Calculations on Ti₂NbAl₅ (space group Pmmm, No. 47) with GGA-PBEsol yield a formation enthalpy of -0.4 eV atom⁻¹.

Calculations on Ag₅InF₈ (space group I-4, No. 82) with r²SCAN yield an atomic volume of 13 A^3/atom.

With r²SCAN, we obtain for TiMn₂Ga (space group Fm-3m, No. 225) (remark: doubtful; without LO-TO splitting) a highest-frequency Γ mode without LO–TO splitting of 246 cm-1.

Calculations on KSrAs (space group F-43m, No. 216) (on the lattice of KSrP) with RS-DDH yield a calculated minimum direct energy gap of 2.423 eV.

Calculations on MgSnPBi (space group I2₁2₁2₁, No. 24) with GGA-PBEsol yield a Voigt–Reuss–Hill shear modulus of 16.37 GPa, a Young's modulus E in the Hill approximation of 43.44 GPa, a Poisson's ratio (Hill) of 0.327, a longitudinal acoustic velocity (polycrystalline average) of 3.462 km/s, a v_t (polycrystal) of 1.755 km/s and a Debye temperature from elastic constants of 188.7 K.

With r2SCAN+D3(BJ), we obtain for BiSbTe₅ (space group Cm, No. 8) (remark: doubtful) a mean electronic dielectric constant ε_∞ of 17.83 and a mean long-wavelength refractive index of 4.222.

With GGA-PBEsol, we obtain for Sr₂N₂Cl (space group C2/c, No. 15) an electronic DOS in a window of about ±0.4 eV centered on the Fermi energy of 0.385 states/eV per atom.

Calculations on HfWSi (space group Pnma, No. 62) with r²SCAN yield a lowest optical-branch frequency at the BZ center (negative for an imaginary mode) of 100.4 cm-1.

Calculations on MgPd₂Ga (space group P4/mmm, No. 123) with r²SCAN (remark: doubtful) yield an average Fermi velocity of 8.035 10⁵ m/s.

Calculations on Cd3Zn2STe4 (space group Imm2) with PET-OMAD-S (machine-learned potential) yield an atomic volume of 30 A^3/atom.

With PET-OMAD-S+D3(BJ) (machine-learned potential), we obtain for Ga₂TeSe (space group P-6m2, No. 187) (+2.4% uniaxial strain along [11-20]) an atomic volume of 26 A^3/atom.

With MS-B86bl, we obtain for VMn₂ (space group I4/mmm, No. 139) a calculated band gap of 0.0 eV.

Calculations on Ni₃S (space group Cmcm, No. 63) (+4.5% biaxial strain in the (001) plane, other dimensions held) with GGA-PBEsol (remark: without LO-TO splitting) yield a highest-frequency Γ mode without LO–TO splitting of 371 cm-1.

With HISS, we obtain for Rh₄As₄Te₃S (space group Cm, No. 8) (on the lattice of Rh4As4Se3S) (remark: doubtful) a calculated band gap of 0.4 eV.

Calculations on Mo (space group Ibam, No. 72) with PBEsol+DMFT yield a largest local d moment surviving at long times in the paramagnet of 0.129 μ_B, a maximum short-time (τ = 0) d-shell moment of 1.779 μ_B and a ratio of the quasiparticle effective mass to the band mass of 1.124.

With RPA@r2SCAN, we obtain for Ti₂PdAg (space group P4/mmm, No. 123) a formation enthalpy of -0.2 eV atom⁻¹.